Formula  Space group  Case  Functional  Volume [A^3/atom]
W2Sc2BC2  P1, #1  +0.8% equibiaxial strain in (001)  HSE  13.4
Hf3Ga3Al2  Pmmm  -  DFT-LDA  16.9
intermetallic Hf4Ag3PdCu4  Cmmm, #65  -  PET-MAD-S 1.6 (machine-learned potential)  16.5
intermetallic V4Cu  Fmmm, #69  under 12 GPa  r²SCAN+rVV10  12.0
TiSiO4  Pmmm, #47  -  PET-OMat-S (machine-learned potential)  9.4
Pt2SrSiGe  I4mm, #107  -  HSE  19.2
intermetallic RuPd5  C2/m, #12  under uniaxial strain of +0.8% in the [100] direction  MACE-MPA-0 (machine-learned potential)  15.1
intermetallic Ca2PdAu3In2  P3m1, #156  +1% equibiaxial strain in (0001)  GGA-PBEsol  21.5
scandium telluride ScTe2  Immm, #71  under uniaxial strain of +0.5% in the [010] direction  SevenNet-l3i5 (machine-learned potential)  28.1
GaIn7Te3Se5  P3m1, #156  under 3 GPa  r²SCAN+D3(BJ)  28.7
intermetallic AuAg4CuSn4  Pm, #6  +0.5% equibiaxial strain in (100)  GGA-PBEsol  20.7
LaMnNP  P4/nmm  spins alternating (001) planes  HSE  14.9
CrZnSi4O10  P4/ncc, #130  -  HSE  12.1
Mo2WS2Te4  P3m1, #156  under uniaxial strain of -1% in the [11-20] direction  rev-vdW-DF2  23.2
RuZr6TeSe  P-6, #174  -  r²SCAN-L  20.9
Au2Pd10SeS  I4/mmm, #139  under uniaxial strain of +2% in the [001] direction  PET-OMat-S (machine-learned potential)  16.3